NaLiAu2P2 [P-3m1] / DFT (PBE) / mean atomic volume: 20 Å³ per atom
tetragonal Fe3BeSi3 [I4mm] / DFT (r2SCAN) / heat of formation: -0.3 eV/atom
tetragonal CsNaTe [P4/nmm] / r2SCAN+rVV10 / computed direct gap Eg^dir: 2.69 eV
HP-KB3O5 [C2/c] / r2SCAN+rVV10 / heat of formation: -2.6 eV/atom [observed: K2B6O10 (phase not stated): formation enthalpy = -1107.4 kcal/mol (polycrystal, 298 K, solution calorimetry)]